Computed values

Calculations on the (101̄0) Rh₃Ru surface [P6₃/mmc] (9.3 Å slab) with SG4 yield a theoretical electronic band gap of 0.0 eV.
Calculations on americium trichloride (AmCl₃) [P6₃/m] with HSE06 (remark: doubtful) yield a theoretical electronic band gap of 2.3 eV.
Calculations on the (110) Ni₄Rh surface [I4/m] (7.9 Å slab) with HSE06 yield a theoretical electronic band gap of 0.0 eV.
Calculations on Pt₃ZnMgSi [R3m] with HSE06 yield a theoretical electronic band gap of 0.0 eV.
With HSE06, we obtain for the (110) surface of FeRhCoGa [F-43m] (8.2 Å film) a theoretical electronic band gap of 0.0 eV.
With PBEsol, we obtain for a (010) slab of tungsten diarsenide (WAs₂) [Cmc2₁] (5.9 Å slab) a theoretical electronic band gap of 0.0 eV.
Calculations on the (110) AgAuLa₂Mg₄ surface [Amm2] (6.0 Å slab) with r2SCAN yield a theoretical electronic band gap of 0.0 eV.
With HISS+SOC, we obtain for Ni₂SrBaO₆ [P6̄m2] a theoretical electronic band gap of 3.9 eV.